Relaxed structures from a DFT study of interstitial Co at the perfect screw dislocation in Si (Fd-3m)

They can include metastable forms and reference structures, such as a clean host or a free molecule. Learned potentials proposed many of the starting structures, and made any amorphous part.

The defect in the dipole's cell (CoSi576, charge +1, net moment 2 μB), relaxed in r2SCAN:
577
Lattice="20.3435 -18.8596 1.9249 19.8426 18.8596 -1.9245 0 0 15.3992" pbc="T T T"
Si 28.887 9.824 -0.95
Si 13.283 8.964 -0.693
Si 26.654 9.078 -0.728
Si 13.279 6.609 -0.627
Si 15.503 9.771 -0.555
Si 24.412 13.01 -0.573
Si 17.763 5.875 -0.461
Si 24.435 5.927 -0.526
Si 19.973 9.038 -0.493
Si 22.194 9.844 -0.533
Si 15.503 12.13 -0.527
Si 22.19 12.202 -0.485
Si 19.981 6.682 -0.448
Si 17.722 12.931 -0.449
Si 17.792 3.521 -0.32
Si 17.703 15.286 -0.32
Si 19.914 16.102 -0.295
Si 13.571 -0.451 0.05
Si 15.736 0.364 -0.028
Si 39.067 0.383 0.003
Si 19.854 18.454 -0.049
Si 5.598 0.442 0.08
Si 28.798 0.519 0.294
Si 24.645 -3.506 0.395
Si 13.505 -2.81 0.361
Si 5.487 2.786 0.359
Si 26.868 -2.698 0.536
Si 34.502 3.519 0.466
Si 11.32 -3.698 0.645
Si 7.718 3.51 0.608
Si 11.306 -6.017 0.721
Si 32.275 2.724 0.735
Si 7.71 5.884 0.703
Si 29.144 -6.668 0.835
Si 30.001 6.685 0.86
Si 30.018 9.043 0.928
Si 9.054 -6.678 1.047
Si 9.925 6.653 1.049
Si 9.925 9.017 0.968
Si 31.359 -5.898 1.177
Si 27.754 6.01 1.182
Si 12.161 9.761 1.187
Si 25.544 9.852 1.244
Si 31.349 -3.521 1.269
Si 12.204 2.678 1.35
Si 27.738 3.691 1.264
Si 14.409 5.844 1.345
Si 25.545 12.216 1.303
Si 6.764 -2.663 1.379
Si 16.632 6.643 1.438
Si 23.321 6.708 1.409
Si 16.626 8.999 1.384
Si 23.317 9.065 1.375
Si 18.846 9.804 1.43
Si 14.375 12.922 1.378
Si 4.546 -3.487 1.5
Si 33.573 -2.778 1.504
Si 25.557 2.791 1.537
Si 14.425 3.486 1.492
Si 21.103 5.902 1.484
Si 18.84 12.159 1.47
Si 21.057 12.966 1.463
Si 10.287 -0.548 1.603
Si 18.915 2.735 1.639
Si 21.126 3.547 1.619
Si 21.032 15.32 1.601
Si 33.472 -0.417 1.767
Si 25.502 0.432 1.841
Si 23.336 -0.383 1.918
Si 2.2 0.416 1.904
Si 12.406 0.355 1.884
Si 18.989 0.385 1.905
Si 35.706 0.36 1.895
Si 16.782 -0.431 1.955
Si 6.678 -0.338 2.027
Si 19.16 -16.127 2.19
Si 21.37 -15.305 2.201
Si 21.279 -3.539 2.208
Si 16.833 -2.783 2.187
Si 21.347 -12.95 2.335
Si 19.09 -6.697 2.339
Si 21.308 -5.893 2.349
Si 14.62 -3.586 2.291
Si 23.49 -2.724 2.254
Si 35.679 2.694 2.279
Si 4.361 3.575 2.284
Si 16.885 -12.206 2.383
Si 23.566 -12.147 2.409
Si 16.877 -9.85 2.429
Si 23.565 -9.79 2.441
Si 19.1 -9.052 2.384
Si 14.632 -5.941 2.422
Si 14.654 -12.985 2.48
Si 25.789 -6.628 2.513
Si 10.155 -2.771 2.513
Si 12.413 -9.085 2.628
Si 25.785 -8.984 2.577
Si 12.417 -6.737 2.633
Si 28.039 -3.497 2.581
Si 28.027 -5.865 2.7
Si 8.814 2.869 2.655
Si 31.084 3.544 2.688
Si 31.144 5.901 2.721
Si 28.802 0.556 2.817
Si 8.711 0.563 2.931
Si 28.888 9.836 2.909
Si 7.933 -5.863 3.039
Si 11.058 5.85 3.042
Si 32.507 -6.746 3.1
Si 28.855 2.862 3.121
Si 7.947 -3.494 3.156
Si 30.247 -2.773 3.218
Si 11.062 3.483 3.183
Si 13.283 6.634 3.228
Si 26.654 6.722 3.167
Si 13.276 8.997 3.161
Si 26.659 9.079 3.15
Si 24.434 5.932 3.334
Si 15.503 9.779 3.289
Si 22.191 9.838 3.314
Si 15.498 12.135 3.312
Si 24.409 12.999 3.266
Si 34.707 -3.575 3.424
Si 17.756 5.868 3.386
Si 19.976 6.675 3.397
Si 19.97 9.031 3.353
Si 22.188 12.195 3.362
Si 17.717 12.937 3.4
Si 36.924 -2.785 3.541
Si 3.397 -2.719 3.481
Si 15.564 2.698 3.475
Si 17.78 3.512 3.526
Si 24.451 3.578 3.463
Si 17.697 15.293 3.528
Si 22.242 2.766 3.566
Si 19.908 16.105 3.558
Si 26.765 -0.345 3.715
Si 3.244 -0.379 3.818
Si 36.879 -0.432 3.773
Si 15.607 0.356 3.83
Si 22.292 0.416 3.831
Si 32.493 0.364 3.833
Si 39.085 0.386 3.829
Si 19.838 18.455 3.822
Si 13.381 -0.458 3.932
Si 20.102 -0.402 3.859
Si 5.409 0.437 3.897
Si 22.494 -16.094 4.101
Si 18.044 -15.34 4.148
Si 17.953 -3.567 4.127
Si 20.164 -2.754 4.105
Si 30.382 -0.552 4.132
Si 24.634 -3.489 4.242
Si 13.491 -2.802 4.21
Si 5.473 2.795 4.209
Si 18.009 -12.984 4.283
Si 24.687 -12.931 4.336
Si 20.23 -12.177 4.27
Si 20.222 -9.82 4.31
Si 15.756 -6.72 4.336
Si 22.438 -6.658 4.299
Si 17.975 -5.921 4.259
Si 34.525 3.492 4.258
Si 15.759 -9.075 4.371
Si 22.444 -9.017 4.351
Si 24.661 -5.851 4.394
Si 26.854 -2.67 4.359
Si 32.308 2.676 4.431
Si 13.54 -12.22 4.455
Si 26.91 -12.15 4.506
Si 13.537 -9.87 4.512
Si 26.91 -9.796 4.518
Si 11.259 -3.523 4.46
Si 7.658 3.685 4.494
Si 11.266 -5.897 4.559
Si 7.669 6.004 4.569
Si 29.146 -6.687 4.689
Si 30.007 6.673 4.716
Si 29.139 -9.045 4.763
Si 9.928 9.023 4.819
Si 30.015 9.034 4.778
Si 9.049 -6.661 4.906
Si 9.921 6.665 4.894
Si 31.399 -6.025 5.012
Si 27.794 5.893 5.046
Si 31.412 -3.705 5.082
Si 12.157 9.773 5.064
Si 25.528 9.875 5.094
Si 6.773 -2.695 5.2
Si 12.214 2.649 5.228
Si 27.785 3.52 5.162
Si 14.408 5.832 5.192
Si 16.626 8.999 5.231
Si 23.311 9.067 5.227
Si 25.53 12.229 5.157
Si 14.385 12.898 5.235
Si 4.553 -3.503 5.337
Si 14.434 3.469 5.347
Si 21.095 5.906 5.333
Si 16.631 6.64 5.287
Si 23.311 6.711 5.262
Si 18.849 9.802 5.277
Si 18.845 12.158 5.314
Si 21.064 12.969 5.31
Si 33.596 -2.812 5.36
Si 25.562 2.785 5.395
Si 21.042 15.326 5.445
Si 8.691 0.532 5.452
Si 18.906 2.736 5.485
Si 21.116 3.552 5.466
Si 33.667 -0.452 5.66
Si 6.573 -0.371 5.732
Si 18.969 0.385 5.731
Si 25.685 0.44 5.661
Si 16.779 -0.433 5.758
Si 23.461 -0.375 5.761
Si 2.2 0.414 5.802
Si 35.831 0.361 5.756
Si 12.302 0.325 5.878
Si 19.172 -16.125 6.033
Si 16.826 -2.783 6.027
Si 21.382 -15.313 6.051
Si 14.615 -3.591 6.137
Si 21.289 -3.53 6.063
Si 23.505 -2.717 6.114
Si 35.678 2.699 6.114
Si 4.361 3.574 6.141
Si 21.355 -12.957 6.183
Si 16.886 -12.208 6.232
Si 19.101 -9.048 6.236
Si 19.094 -6.692 6.193
Si 21.314 -5.886 6.201
Si 14.665 -13.01 6.335
Si 23.574 -12.154 6.259
Si 16.879 -9.851 6.28
Si 23.566 -9.798 6.29
Si 14.632 -5.945 6.264
Si 25.792 -9.017 6.42
Si 12.408 -6.724 6.438
Si 25.785 -6.655 6.356
Si 28.006 -3.505 6.402
Si 8.82 2.755 6.362
Si 12.405 -9.079 6.456
Si 28.01 -5.871 6.542
Si 10.164 -2.881 6.506
Si 31.118 3.487 6.461
Si 30.358 -0.583 6.65
Si 31.136 5.856 6.568
Si 10.268 -0.575 6.782
Si 28.886 9.824 6.756
Si 7.917 -5.859 6.898
Si 30.255 -2.891 6.922
Si 11.041 5.845 6.885
Si 32.502 -6.733 6.997
Si 7.917 -3.494 7.035
Si 11.028 3.477 7.005
Si 26.647 6.731 6.971
Si 13.283 8.963 7.006
Si 26.653 9.079 6.974
Si 28.91 2.757 7.091
Si 13.278 6.608 7.073
Si 15.504 9.766 7.142
Si 24.411 13.01 7.128
Si 17.762 5.877 7.239
Si 24.434 5.928 7.175
Si 19.973 9.038 7.206
Si 22.194 9.844 7.167
Si 15.506 12.122 7.167
Si 22.189 12.202 7.215
Si 17.725 12.924 7.248
Si 34.719 -3.613 7.271
Si 3.416 -2.721 7.323
Si 15.582 2.707 7.334
Si 24.44 3.574 7.311
Si 19.981 6.682 7.252
Si 36.924 -2.794 7.399
Si 22.231 2.766 7.409
Si 17.793 3.523 7.382
Si 17.709 15.277 7.372
Si 19.916 16.1 7.403
Si 32.395 0.32 7.532
Si 22.287 0.413 7.636
Si 19.859 18.453 7.647
Si 13.571 -0.45 7.75
Si 3.375 -0.377 7.676
Si 20.081 -0.403 7.686
Si 26.662 -0.375 7.705
Si 36.887 -0.445 7.66
Si 15.736 0.365 7.672
Si 39.071 0.383 7.7
Si 5.598 0.442 7.779
Si 22.495 -16.093 7.962
Si 18.044 -15.337 7.989
Si 17.943 -3.564 7.974
Si 20.154 -2.753 7.951
Si 28.782 0.53 7.98
Si 18.016 -12.984 8.129
Si 20.233 -12.178 8.116
Si 22.437 -6.663 8.149
Si 17.967 -5.92 8.108
Si 24.643 -3.507 8.095
Si 13.505 -2.809 8.061
Si 5.484 2.786 8.061
Si 34.523 3.469 8.1
Si 24.689 -12.93 8.196
Si 20.224 -9.823 8.158
Si 15.753 -9.079 8.22
Si 22.445 -9.02 8.199
Si 15.747 -6.722 8.186
Si 24.66 -5.864 8.24
Si 26.864 -2.699 8.234
Si 32.307 2.639 8.227
Si 13.525 -12.228 8.298
Si 11.319 -3.697 8.347
Si 7.716 3.509 8.309
Si 26.904 -12.13 8.405
Si 13.525 -9.862 8.356
Si 26.907 -9.78 8.396
Si 11.306 -6.015 8.424
Si 7.709 5.883 8.403
Si 29.141 -6.676 8.534
Si 29.142 -9.039 8.615
Si 30.011 6.673 8.558
Si 30.021 9.033 8.629
Si 9.924 6.65 8.749
Si 9.924 9.014 8.668
Si 9.054 -6.678 8.75
Si 31.357 -5.912 8.876
Si 27.76 6.006 8.88
Si 12.16 9.755 8.888
Si 25.543 9.852 8.946
Si 31.35 -3.54 8.964
Si 12.204 2.679 9.05
Si 27.744 3.687 8.957
Si 14.408 5.845 9.045
Si 25.544 12.216 9.004
Si 6.764 -2.663 9.079
Si 16.631 6.644 9.139
Si 23.322 6.708 9.111
Si 16.625 9 9.087
Si 23.317 9.065 9.076
Si 18.846 9.803 9.131
Si 14.382 12.897 9.081
Si 4.546 -3.487 9.2
Si 33.592 -2.847 9.192
Si 25.562 2.792 9.236
Si 14.425 3.487 9.193
Si 21.103 5.903 9.185
Si 18.84 12.158 9.171
Si 21.057 12.965 9.163
Si 10.286 -0.547 9.303
Si 18.917 2.736 9.342
Si 21.129 3.547 9.324
Si 21.031 15.319 9.301
Si 33.501 -0.514 9.432
Si 25.499 0.433 9.541
Si 23.334 -0.383 9.618
Si 35.712 0.332 9.585
Si 2.202 0.416 9.604
Si 12.405 0.356 9.584
Si 18.99 0.386 9.606
Si 16.783 -0.431 9.656
Si 6.677 -0.338 9.727
Si 19.167 -16.126 9.877
Si 21.375 -15.305 9.901
Si 21.278 -3.541 9.909
Si 16.833 -2.783 9.887
Si 35.685 2.673 9.946
Si 21.348 -12.951 10.034
Si 19.089 -6.7 10.039
Si 21.307 -5.894 10.049
Si 14.62 -3.587 9.992
Si 23.489 -2.725 9.954
Si 4.357 3.575 9.988
Si 16.882 -12.219 10.077
Si 23.566 -12.148 10.109
Si 16.876 -9.861 10.127
Si 23.565 -9.79 10.141
Si 19.098 -9.057 10.083
Si 14.632 -5.942 10.122
Si 14.66 -13.027 10.171
Si 25.788 -6.63 10.212
Si 10.154 -2.769 10.213
Si 12.413 -9.087 10.328
Si 25.785 -8.985 10.277
Si 12.417 -6.738 10.334
Si 28.036 -3.501 10.276
Si 31.116 3.5 10.257
Si 28.026 -5.869 10.398
Si 8.813 2.869 10.355
Si 31.152 5.862 10.413
Si 28.8 0.556 10.497
Si 8.711 0.563 10.631
Si 28.89 9.835 10.605
Si 7.933 -5.862 10.74
Si 11.058 5.849 10.743
Si 32.507 -6.755 10.8
Si 28.889 2.858 10.8
Si 7.946 -3.493 10.856
Si 30.246 -2.784 10.91
Si 11.061 3.483 10.883
Si 13.283 6.634 10.93
Si 26.66 6.718 10.865
Si 13.276 8.996 10.864
Si 26.662 9.076 10.85
Si 24.439 5.931 11.034
Si 15.503 9.777 10.996
Si 22.191 9.838 11.015
Si 15.498 12.134 11.024
Si 24.408 13 10.966
Si 34.721 -3.61 11.12
Si 17.756 5.868 11.087
Si 19.976 6.676 11.098
Si 19.97 9.032 11.055
Si 22.187 12.195 11.063
Si 17.718 12.934 11.104
Si 36.933 -2.807 11.238
Si 3.396 -2.719 11.181
Si 15.563 2.698 11.175
Si 17.78 3.512 11.227
Si 24.467 3.577 11.167
Si 17.698 15.289 11.233
Si 22.253 2.767 11.27
Si 19.908 16.103 11.26
Si 26.769 -0.344 11.411
Si 36.895 -0.457 11.454
Si 3.244 -0.379 11.519
Si 32.523 0.274 11.451
Si 15.607 0.356 11.53
Si 22.294 0.416 11.533
Si 39.091 0.379 11.527
Si 19.837 18.453 11.524
Si 13.381 -0.458 11.631
Si 20.103 -0.402 11.56
Si 5.408 0.437 11.598
Si 22.488 -16.095 11.805
Si 18.044 -15.348 11.837
Si 17.953 -3.569 11.827
Si 20.164 -2.754 11.805
Si 30.382 -0.558 11.806
Si 24.636 -3.489 11.94
Si 13.491 -2.802 11.909
Si 5.473 2.795 11.91
Si 34.541 3.493 11.918
Si 18.006 -12.991 11.979
Si 24.686 -12.932 12.037
Si 20.227 -12.181 11.969
Si 20.22 -9.823 12.01
Si 15.756 -6.724 12.034
Si 22.438 -6.659 11.999
Si 17.974 -5.923 11.958
Si 32.354 2.582 11.957
Si 13.54 -12.238 12.139
Si 15.758 -9.081 12.067
Si 22.443 -9.018 12.051
Si 24.661 -5.851 12.093
Si 26.856 -2.669 12.056
Si 26.909 -12.151 12.207
Si 13.539 -9.884 12.206
Si 26.909 -9.796 12.218
Si 11.259 -3.523 12.159
Si 7.658 3.686 12.195
Si 11.266 -5.897 12.257
Si 7.669 6.005 12.269
Si 29.145 -6.689 12.388
Si 30.01 6.669 12.395
Si 29.138 -9.047 12.464
Si 9.928 9.025 12.52
Si 30.019 9.03 12.471
Si 9.05 -6.662 12.605
Si 9.922 6.667 12.595
Si 31.398 -6.031 12.712
Si 27.803 5.889 12.745
Si 31.407 -3.712 12.78
Si 12.158 9.775 12.766
Si 25.529 9.875 12.792
Si 6.773 -2.694 12.9
Si 12.214 2.649 12.928
Si 27.832 3.515 12.858
Si 14.408 5.831 12.893
Si 16.626 8.998 12.935
Si 23.312 9.067 12.926
Si 25.531 12.228 12.856
Si 14.38 12.91 12.946
Si 4.552 -3.503 13.037
Si 14.433 3.469 13.046
Si 21.096 5.906 13.033
Si 16.631 6.639 12.989
Si 23.313 6.71 12.96
Si 18.849 9.802 12.979
Si 18.844 12.159 13.018
Si 21.064 12.97 13.011
Si 33.601 -2.85 13.052
Si 25.593 2.785 13.098
Si 21.042 15.326 13.147
Si 8.691 0.533 13.152
Si 18.907 2.736 13.185
Si 21.119 3.552 13.165
Si 33.682 -0.489 13.315
Si 6.573 -0.371 13.432
Si 35.847 0.325 13.436
Si 18.969 0.384 13.431
Si 25.695 0.44 13.361
Si 16.779 -0.434 13.458
Si 23.467 -0.374 13.461
Si 2.199 0.414 13.503
Si 12.302 0.324 13.577
Si 19.152 -16.132 13.735
Si 16.826 -2.784 13.727
Si 21.369 -15.316 13.757
Si 14.615 -3.592 13.836
Si 21.29 -3.53 13.763
Si 23.507 -2.716 13.813
Si 35.655 2.663 13.802
Si 4.359 3.575 13.841
Si 21.351 -12.959 13.883
Si 16.882 -12.212 13.928
Si 19.1 -9.051 13.935
Si 19.093 -6.694 13.893
Si 21.314 -5.887 13.901
Si 14.658 -13.01 14.031
Si 23.571 -12.155 13.959
Si 16.877 -9.853 13.979
Si 23.565 -9.798 13.99
Si 14.632 -5.946 13.962
Si 12.407 -9.082 14.148
Si 25.793 -9.015 14.12
Si 12.409 -6.726 14.134
Si 25.787 -6.651 14.056
Si 28.012 -3.496 14.099
Co 33.185 2.395 14.1
Si 8.822 2.755 14.061
Si 28.013 -5.865 14.241
Si 10.164 -2.881 14.206
Si 31.119 3.515 14.21
Si 30.372 -0.568 14.324
Si 31.129 5.877 14.265
Si 10.268 -0.576 14.482
Si 7.917 -5.859 14.596
Si 30.262 -2.877 14.619
Si 11.041 5.846 14.585
Si 32.501 -6.73 14.7
Si 7.917 -3.494 14.734
Si 11.029 3.478 14.705
Si 26.648 6.73 14.666
Si 28.93 2.748 14.821
Si 34.709 -3.594 14.992
Si 3.416 -2.72 15.023
Si 15.581 2.706 15.033
Si 24.448 3.572 15.005
Si 36.921 -2.79 15.102
Si 22.236 2.765 15.105
Si 32.412 0.354 15.178
Si 22.289 0.413 15.335
Si 3.374 -0.377 15.378
Si 20.082 -0.403 15.385
Si 26.671 -0.374 15.407
Si 36.88 -0.44 15.372
Si 20.155 -2.753 15.65
Si 22.491 -16.093 15.663
Si 18.027 -15.337 15.706
Si 17.943 -3.563 15.673
Si 18.003 -12.981 15.832
Si 20.228 -12.183 15.816
Si 22.437 -6.664 15.848
Si 17.967 -5.919 15.807
Si 24.689 -12.929 15.895
Si 20.22 -9.825 15.858
Si 15.753 -9.078 15.918
Si 22.443 -9.021 15.899
Si 15.747 -6.721 15.885
Si 24.661 -5.864 15.94
Si 13.522 -12.221 15.993
Si 26.905 -12.128 16.104
Si 13.524 -9.857 16.052
Si 26.908 -9.777 16.095
Si 29.144 -9.033 16.315
